Calculated properties

Q: What does an optimally tuned hybrid give for orthorhombic ZnHoCsTe₃ (space group Cmcm) (geometry from r2SCAN plus rVV10 nonlocal correlation) (remark: 4f levels left out)?
A: The calculated least direct gap is 2.67 eV.
When it is measured, the band gap is 2.12 eV (orthorhombic, approximate).

Q: What does HSE06+D3 give for α-magnesium bismuthide (space group P-3m1)?
A: The calculated least direct gap is 0.63 eV.

Task: estimate the LAK result for perovskite TiYO₃ (space group Pnma).
Answer: calculated least direct gap 0.48 eV
Experiment gives it a band gap of 1.0 eV (perovskite, Mott insulator).

Q: What does DD-r2SCANH with spin-orbit coupling give for cesium silver bismuth chloride double perovskite (space group Fm-3m) (geometry from r2SCAN plus rVV10 nonlocal correlation)?
A: The calculated least direct gap is 3.69 eV.